First-principles data

At the r2SCAN shifted to the HSE06 gap level, PbMnPuO6 (P-31c) shows a calculated onset above band gap of 0.21 eV, an onset of direct absorption at 10 per μm of 2.67 eV, a direct absorption at 589 nm of 0.00 per μm and an efficiency of an ideal solar cell 0.5 μm thick by direct absorption of 16.7 %.